Li-Hf co-doped wurtzite GaN with 2.08% Li and 4.17% Hf on the cation sites, cell and ions relaxed to zero stress, single Ga$_{45}$Hf$_2$LiN$_{48}$ SQS cell by r²SCAN+rVV10 => average bond length l$_{av}$ of Li 2.026 angstrom